Calculated properties

Task: estimate the LAK on r2SCAN geometries result for an O atom (bonded to 2 In and 2 Ga at 1.88 to 2.31 Å) in amorphous In-Ga oxide (In:Ga = 1:1) (defect-free, quenched sample 2) (remark: such values missed their lab check; a learned potential made the glass).
Answer: nuclear quadrupole coupling constant C_Q of ¹⁷O -2.68 MHz